Cs<sub>2</sub>BaMnBr<sub>6</sub> (space group Fm-3m)
functional: r²SCAN+U+rVV10
magnetic moment per atom: 0.00 μ_B/atom

LiAg2IrCl8 (space group P2/m)
functional: r²SCAN+rVV10
magnetic moment per atom: 0.00 μ_B/atom

Cu2TiV3(PO4)6 (space group P1)
functional: r²SCAN+U
magnetic moment per atom: 0.08 μ_B/atom

La<sub>3</sub>PtAg (space group C2/m)
functional: r2SCAN meta-GGA
magnetic moment per atom: 0.03 μ_B/atom

ScTaSbO<sub>6</sub> (space group P4<sub>2</sub>nm)
functional: r2SCAN meta-GGA
magnetic moment per atom: 0.00 μ_B/atom

ScMg<sub>3</sub>Ni<sub>4</sub> (space group P4/mmm)
functional: r2SCAN meta-GGA
magnetic moment per atom: 0.09 μ_B/atom

Mo<sub>2</sub>(PO<sub>4</sub>)(P<sub>2</sub>O<sub>7</sub>) (space group C2)
functional: r²SCAN+U
magnetic moment per atom: 0.00 μ_B/atom

YAu<sub>2</sub>O<sub>4</sub> (space group C2/c)
functional: r2SCAN meta-GGA
magnetic moment per atom: 0.00 μ_B/atom

MoSe<sub>2</sub>Cl<sub>12</sub> (space group Fdd2)
functional: r²SCAN+U+rVV10
magnetic moment per atom: 0.13 μ_B/atom

BaCaAgF7 (space group P21/c)
functional: r2SCAN meta-GGA
magnetic moment per atom: 0.00 μ_B/atom

Ti<sub>2</sub>ZnGa (space group Fm-3m)
functional: r2SCAN meta-GGA
magnetic moment per atom: 0.21 μ_B/atom

RbO<sub>3</sub> (space group P2<sub>1</sub>/c)
functional: r2SCAN meta-GGA
magnetic moment per atom: 0.00 μ_B/atom

Gd2Ni12P7 (space group P-6)
functional: r2SCAN meta-GGA
magnetic moment per atom: 0.00 μ_B/atom

CuCr<sub>2</sub>O<sub>7</sub>·2H<sub>2</sub>O (space group P2<sub>1</sub>/c)
functional: r²SCAN+rVV10
magnetic moment per atom: 0.06 μ_B/atom

Ce<sub>2</sub>Rh<sub>3</sub>Si<sub>5</sub> (space group Ibam)
functional: r2SCAN meta-GGA
magnetic moment per atom: 0.00 μ_B/atom

FrEuMo<sub>2</sub>O<sub>8</sub> (space group P-3m1)
functional: r²SCAN+U
magnetic moment per atom: 0.50 μ_B/atom

EuPdSb (space group Pnma)
functional: r2SCAN meta-GGA
magnetic moment per atom: 0.00 μ_B/atom

K<sub>3</sub>Co<sub>2</sub>F<sub>7</sub> (space group C2)
functional: r²SCAN+U
magnetic moment per atom: 0.00 μ_B/atom

LiGdRhSb (space group F-43m)
functional: r2SCAN meta-GGA
magnetic moment per atom: 0.00 μ_B/atom

orthorhombic Y4UP5 (space group Immm)
functional: r2SCAN meta-GGA
magnetic moment per atom: 0.00 μ_B/atom

MnRuPtZn (space group F-43m)
functional: r2SCAN meta-GGA
magnetic moment per atom: 0.00 μ_B/atom

VAsTe<sub>4</sub> (space group C2/m)
functional: r²SCAN+rVV10
magnetic moment per atom: 0.23 μ_B/atom

W<sub>2</sub>CrIr<sub>9</sub> (space group P4/mmm)
functional: r2SCAN meta-GGA
magnetic moment per atom: 0.22 μ_B/atom

WNiPt<sub>6</sub> (space group I4/mmm)
functional: r2SCAN meta-GGA
magnetic moment per atom: 0.00 μ_B/atom